- the gas-phase dissociation TaCl4(NiPr2) → TaCl3(NiPr2) + Cl: ωB97M-V//ωB97X-D3(BJ) (remark: not checked against measurements) BDE(0 K) 3.59 eV
- hydroxylated β-Ga2O3(010), with 5.8 terminal OH and 5.8 bridging OH per nm², etch step *Ga + *OH + HI(g) → *Ga-I + H2O(g) (HI turning OH into H2O), 1.37 nm² cell: HSE06-D3(BJ)//r²SCAN+rVV10 (remark: not checked against measurements; a barrierless path may exist; a better way to the gas may need less; a higher saddle may lie on the way; the saddle covers only a later part of the step) largest forward energy span between any two states of the reaction profile, including desorption 1.25 eV
- Si(100)-(2×1) slab fully I-capped at the dimers, one I per dimer atom, etch step (*Si)2(*SiI)SiI → the surface without it + SiI2(g) (SiI2 leaving, with its neighbour's I), 1.18 nm² surface cell: rev-vdW-DF2//r²SCAN+rVV10 (remark: r2SCAN+rVV10 missed its lab check on desorption; a ligand bridges two atoms, which the equation doesn't show; for the first to leave a perfect terrace; includes the strain of a crowded layer) energy of reaction with the products at infinite separation 4.38 eV
- stack of ZrO₂ (monoclinic, (010) orientation) between TiN(001) electrodes with its oxygen content raised by 5.5 atoms/nm², interstitial Cl (2.3 Å into the monoclinic ZrO2(010) from the electrode's outer plane; nearest its centre are Cl at 0.0 Å, O at 2.4 Å and Ti at 2.5 Å) in a stack: PBEsol on r²SCAN geometries (remark: atoms' shifts narrowly missed their lab check; one small model of the interface) defect-induced initial-state ΔE_B(N 1s) for one atom at a distance of 2.9 Å from the defect center -0.19 eV, initial-state ΔBE(O 1s) due to the defect (single atom, 3rd highest ΔBE of 3 site types 3.0 Å from defect center) -0.08 eV, defect-induced chemical shift of the oxygen 1s binding energy (initial state, one atom, 2nd highest value among 3 environments at 3.0 Å from the defect centre) 0.02 eV, defect-induced chemical shift of the oxygen 1s binding energy (initial state, one atom, highest value among 3 environments at 3.0 Å from the defect centre) 0.20 eV, defect-induced initial-state ΔE_B(N 1s) for one atom at a distance of 3.1 Å from the defect center -0.04 eV, defect-induced initial-state ΔE_B(Ti 2p) for one atom at a distance of 3.2 Å from the defect center 0.19 eV
- hydroxylated rutile SnO2(110), with 4.7 terminal OH and 4.7 bridging OH per nm², reaction O-H* + Sn(hmds)2 → O-Sn(hmds)* + SiMe3(NHSiMe3) (first ligand exchange; hmds = bis(trimethylsilyl)amido), 1.29 nm² cell: rev-vdW-DF2//r²SCAN+rVV10 (remark: r2SCAN+rVV10 missed its lab check on barriers; other bonds change too; sensitive to the slab's thickness; the path ends above the lowest product, and the step's own rise may be far lower) maximum uphill energy along the full pathway through desorption, from any state to any later one 0.83 eV
- W2C (P-31m), Fe migration by the interstitial mechanism: optB86b-vdW on r²SCAN geometries (remark: not checked against measurements) in-plane migration barrier, (001) plane 1.76 eV, activation energy for migration in three dimensions 1.78 eV, solution energy at the highest saddle point, relative to bulk Fe 4.60 eV
- reaction HfCp2Cl* → HfCpCl* + (Cp)* on Si-terminated HfSi(210) (axes b < c < a): r²SCAN+rVV10//rev-vdW-DF2 (remark: this method puts whole depositions too far uphill) reaction energy for separately adsorbed reactants and products -0.42 eV
- CN adsorbed on Al/Cu-terminated η2-CuAl(001) (axes b < c < a): rev-vdW-DF2 net adsorbate charge (Bader partitioning of the electron density) -1.06 e, adsorption-induced work function change at a coverage of one adsorbate per 1.23 nm² 0.20 eV, highest harmonic vibrational frequency of the adsorbate 1983 cm^-1